Calculated properties

Formula  Symmetry  System  Theory  Remark  Result
intermediate in the aqueous cleavage of the Si-Si bond of Si(SiH3)2F-SiH3 (a cluster model of silicon) by HF with H3O⁺  -  3 further explicit waters, etchant at 1 mol/L, its parts already together, associative path; at this point: adduct  B3LYP-D4/C-PCM  -  length of the Si–Si bond to the leaving group 2.352 Å
amorphous multicomponent oxide with In, Ga and Zn cations in a mole ratio of 5:1:3  -  O atom (bonded to 4 In; 2.73 Å from the defect) at an O vacancy holding one H (charge -1; as H on metal; the missing O was bonded to 3 In and 1 Zn; nearest metals In at 1.6 Å, In at 2.0 Å, Zn at 2.1 Å, In at 2.7 Å and In at 3.4 Å)  r2SCAN  such values missed their lab check; a learned potential made the glass; it may ionize in a larger cell; metals trap two of the electrons, and in HSE06 such forms are almost never as stable as charge +1  ¹⁷O quadrupole coupling C_Q (eQV_zz/h) 1.39 MHz; electric field gradient asymmetry parameter 0.60
amorphous Ga-Zn oxide (Ga:Zn = 5:1)  -  O atom (of a hydroxyl; neighbours Ga at 1.92 Å (which has 5 O), Ga at 1.95 Å (4 O); H at 0.989 Å; 0.99 Å from the defect) at interstitial H (charge +1; as a hydroxyl; nearest metals Ga at 2.4 Å, Ga at 2.4 Å, Ga at 2.4 Å, Ga at 2.5 Å and Ga at 2.9 Å), 1 eV broadening, energy scale calibrated to ZnO's measured peak  r²SCAN with half a core hole  such values missed their lab check; a learned potential made the glass  rising-edge energy at 0.25 Mb in the O K-edge absorption spectrum 534.45 eV; center of mass of the O K-edge XAS spectrum between 528 and 548 eV 540.44 eV; energy position of peak 1 of 2 in the O K-edge X-ray absorption near-edge structure 536.1 eV; photon energy of O K-edge absorption peak 2 of 2 540.1 eV
interstitial H near the interface of Si3N4 on the polar faces of GaN  -  2.7 Å into a-Si3N4 from interface 1, Ga-face GaN(0001)/a-Si3N4, bonded to 1 N for q = +2, to 1 Si for q = -1, E_F = VBM of GaN, relative to H2 molecules  HSE06  one site in one model; its depth differs with its charge; not checked against measurements  E^f (q = -1) 3.32 eV
hexagonal La2O3  #164  lanthanum-site germanium complexed with interstitial oxygen (Ge(La)–O(i)), charge +2, spin 1/2, about C1 symmetry, nucleus: O with 1 Ge at 1.77 Å and 3 La at 2.64 to 2.65 Å, 2.71 Å from the atom with the most spin  HSE06  -  isotropic ¹⁷O hyperfine constant A_iso -3.10 MHz; ¹⁷O dipolar hyperfine coupling T (A∥ = a_iso + 2T) -3.69 MHz; quadrupolar coupling constant χ of oxygen-17 -6.11 MHz; asymmetry parameter η 0.05; net unpaired spin inside the atomic Voronoi polyhedron 0.018 electrons; s-orbital spin population in the atom's PAW sphere 0.001 electrons
Ta2C  P-3m1  interstitial Ge  optB86b-vdW on r²SCAN geometries  not checked against measurements; it pushes an atom of C off its site  E_sol(Ge) vs. bulk Ge 4.49 eV
monoclinic HfO2  P21/c  W on Hf's site next to interstitial H, charge +1, spin 1, about C1 symmetry, nucleus: Hf with 7 O at 2.04 to 2.25 Å, 3.36 Å from the atom with the most spin, the lower in isotropic coupling's size of 2 such  DD-PBE0 on HSE06 geometries  -  net unpaired spin inside the atomic Voronoi polyhedron 0.004 electrons
gas-phase ligand-exchange reaction TiH3I + AlH3 → TiH4 + AlH2I  -  -  collision-limit rate theory on PW6B95-D3(BJ)//ωB97X-D3(BJ)  not checked against measurements; no saddle was found, and the real rate may be far lower; the pair may be trapped as a complex  log10 of an upper limit on the rate constant (cm³ molecule⁻¹ s⁻¹) at 100 °C in the high-pressure limit -16.3; log10 of an upper limit on the rate constant (cm³ molecule⁻¹ s⁻¹) at 200 °C in the high-pressure limit -14.9; log10 of an upper limit on the rate constant (cm³ molecule⁻¹ s⁻¹) at 300 °C in the high-pressure limit -13.9; log10 of an upper limit on the rate constant (cm³ molecule⁻¹ s⁻¹) at 400 °C in the high-pressure limit -13.2
CH2OH adsorbed on Rh(111) precovered with 1.9 (Cp) per nm²  -  1.57 nm² cell  rev-vdW-DF2  this method missed its lab check on clean surfaces; the clean surface's cell may differ in width  adsorption energy difference from the bare surface (positive if weaker) 0.13 eV
reaction AlH2(Me-amd)* → AlH(Me-amd)* + H* on Al/Sc-terminated Al3Sc(111)  -  Me-amd: N,N'-dimethylacetamidinate  optB88-vdW//rev-vdW-DF2  the same calculation in rev-vdW-DF2 missed its lab check; no saddle, as the path falls straight to the products  forward barrier on the proposed reaction coordinate, measured from the adsorbed reactant 0.05 eV
oxygen vacancy (V_O) close to the interface between amorphous ZrO2 and amorphous SiO2  -  5.7 Å from interface 2 in a-ZrO2, coordinated by 3 Zr  HISS  one site in one model; the same calculation in HSE06 missed its lab check  E_t − E_v (+1/0), a-ZrO2 4.09 eV
amorphous Si3N4 with 4.3 NH2 and 4.3 NH per nm²  -  etch step (*N)3Si(NH2) + HF(g) + NH3(g) → (*N)3SiF + NH3(g) + NH3(g) (HF replacing NH2, with NH3 as the proton's relay), at the Si that starts bonded to N at 1.73, N at 1.73, N at 1.79 and N at 1.79 Å, whose 1.73 Å bond breaks, 1.16 nm² cell  RPBE//r²SCAN+rVV10  r2SCAN+rVV10 missed its lab check on barriers; a proton is already shared or passed in the adsorbed state; its edge-sharing tetrahedra may be unusually reactive; one patch of a glass that a learned potential made; one site of one small amorphous model; the surface is metastable, as it has a lower form  barrier height above the first point on the reaction path 1.07 eV; largest forward energy span between any two states of the reaction profile, including desorption 1.07 eV
bare Co(0001)  -  C atom (bonded to 3 H and C; one of 3 alike) of intact adsorbed NEt3, coverage 1.19 per nm²  r²SCAN on r²SCAN+rVV10 geometries  the hole is probably overscreened in this small cell  C Bader charge (core-hole state, incl. hole charge) -1.12 e; number of electrons gained by the adsorbate on core-hole formation from Bader analysis, which overestimates the charge transfer 0.38
otherwise H-covered Si(110)  -  band of the Si-H stretch of SiH bonded to three Si (4 modes per cell) at the reacting site after the step BCl3(g) → BCl2* + Cl* (at two bonded surface atoms (bare Si and bare Si)), 1.3 nm² cell  PBEsol  not checked against measurements; the product may have lower forms  infrared intensity per cell for polarization perpendicular to the surface 13 km/mol
clean MgO(100) slab  -  band of the Mg-N stretch of N bonded to two C and Mg (mixed with the skeletal bend at N bonded to two C and Mg; motion of the slab's own bonds; one mode per cell) at the reacting site after the step SiMe3(NMe2) → SiMe3* + NMe2*, computational cell 1.4 nm² in area  r²SCAN+rVV10  such values missed their lab check in r2SCAN+rVV10; the product may have lower forms; less sure, as it couples to atoms that were held  harmonic normal-mode frequency 435 1/cm
interstitial hydrogen in amorphous gallium zinc oxide (Ga:Zn = 1:2)  -  156-atom cell, configuration 5  HSE06 (relaxed in HSE06) + transition-state theory with r²SCAN prefactors  a learned potential made the glass; the activation energy is too high, to judge by measurements  log10 D (cm²/s) at 100 °C, E_F at the CBM, with trapping in charge state -1 -19.7; log10 D (cm²/s) at 200 °C, E_F at the CBM, with trapping in charge state -1 -15.9; log10 D (cm²/s) at 300 °C, E_F at the CBM, with trapping in charge state -1 -13.5
V_O filled by one H in amorphous In-W-O, In:W = 5:1  -  mean across sites  r²SCAN + transition-state theory  a learned potential made the glass; not checked against measurements; in r2SCAN it would probably ionise first at some sites  log10(k/s⁻¹) for the lowest-barrier M–H → hydroxyl conversion at 100 °C, q = +1 -1.2; log10(k/s⁻¹) for the lowest-barrier M–H → hydroxyl conversion at 250 °C, q = +1 2.9; log10(k/s⁻¹) for the lowest-barrier M–H → hydroxyl conversion at 400 °C, q = +1 5.2
amorphous ternary oxide containing indium and zinc in a mole ratio of 1 to 2  -  O atom (bonded to 4 Zn; 2.88 Å from the defect) at interstitial H (charge -1; as a hydroxyl; nearest metals Zn at 2.7 Å, In at 2.7 Å, Zn at 2.8 Å, Zn at 3.1 Å and Zn at 3.1 Å)  r2SCAN  such values missed their lab check; a learned potential made the glass; it may ionize in a larger cell; metals trap two of the electrons, and in HSE06 such forms are almost never as stable as charge +1; includes a lasting rearrangement of the glass  ¹⁷O quadrupole coupling C_Q (eQV_zz/h) -3.76 MHz; electric field gradient asymmetry parameter 0.40
amorphous ternary oxide containing gallium and zinc in a mole ratio of 1 to 1  -  O atom (bonded to 2 Ga and 1 Zn at 1.80 to 1.96 Å), melt-quench model no. 8, without defects  r²SCAN with semicore states  such values missed their lab check; a learned potential made the glass  ¹⁷O quadrupole coupling C_Q (eQV_zz/h) 3.79 MHz
SiO2 film on Si3N4  -  Si atom (bonded to 2 O at 1.60 to 1.62 Å and 2 N at 1.67 to 1.80 Å; bonded to the added O; 0.8 Å into the amorphous Si3N4 from the interface) at a Si dangling bond (backed by two N and one O) with added O (charge -1; 0.1 Å into the amorphous Si3N4 from the interface) in a stack  HSE06 ΔSCF  atoms' shifts narrowly missed their lab check; one small model of the interface; a lower structure may be missing; the frozen core made Si's shifts 12% too large in test molecules  Si 2p binding energy shift relative to the average inside the defect-free amorphous Si3N4 0.18 eV
aqueous-phase Si–N bond breaking by H3PO4 in silicon nitride modeled by the Si(OH)3-NHSiH3 cluster  -  explicit solvation by 2 further H2O, 1 mol dm⁻³ etchant, by an associative mechanism  LC-ωPBE-D3(BJ)/SMD//B3LYP-D4  this method missed its lab check  complexation free energy at 25 °C (reactant complex minus separated reactants) 17.3 kJ/mol; Gibbs free energy change at 25 °C from the separated reactants to transition state 1 (Si-O bond-forming step) 37.0 kJ/mol; G(adduct intermediate) − G(separated reactants) at 25 °C -2.7 kJ/mol; Gibbs free energy change ΔG on going from the separated reactants to the second TS (Si–N scission) at 25 °C 17.3 kJ/mol; Gibbs energy ΔG of the post-reactive complex relative to the reactants at infinite separation (25 °C) -40.5 kJ/mol
F on Se's site in free-standing monolayer SnSe (puckered)  -  -  dielectric-dependent range-separated hybrid r²SCAN  a charge is only barely stable  q at E_F = E_VBM + E_g/2 1 e; most positive stable charge state 1 e; most negative thermodynamically stable charge -2 e
α-cristobalite SiO2(101) with 4.9 single silanols per nm²  -  band of the antisymmetric C-H stretch of CH3 bonded to C (2 modes per cell) at the reacting site before the step O-Ru(EtCp)* + N2H4 → O-Ru(NHNH2)* + EtCpH (earlier: Ru(EtCp)(dmpd) binds at O-H and loses dmpd as Hdmpd; dmpd = 2,4-dimethylpentadienyl), 1.6 nm² cell  rev-vdW-DF2  such values missed their lab check in r2SCAN+rVV10  intensity-weighted centroid of the harmonic frequencies 3015 1/cm
Ge(100)-2×1 with the dangling bond of every dimer atom saturated by one H  -  etch step (*Ge)2(*GeH)Ge• + CH3Cl(g) → (*Ge)2(*GeH)GeCl + CH3(g) (the dangling bond taking Cl from CH3Cl), simulation box with 1.28 nm² in-plane area  transition-state theory on HSE06-D3(BJ)//r²SCAN+rVV10 with a CCSD(T) cluster correction  this method missed its lab check on barriers; semilocal DFT tends to lower or remove radicals' barriers  log10 of the forward rate per vacant site (s⁻¹) from the gas at a reactant partial pressure of 1 Torr and 25 °C -5.0; log10 of the forward rate per vacant site (s⁻¹) from the gas at a reactant partial pressure of 1 Torr and 250 °C -1.3; log10 of the forward rate per vacant site (s⁻¹) from the gas at a reactant partial pressure of 1 Torr and 600 °C 1.0; log₁₀[k(25 °C)/s⁻¹] for reaction from the adsorbed complex 0.5; log₁₀[k(250 °C)/s⁻¹] for reaction from the adsorbed complex 5.7; log₁₀[k(600 °C)/s⁻¹] for reaction from the adsorbed complex 8.6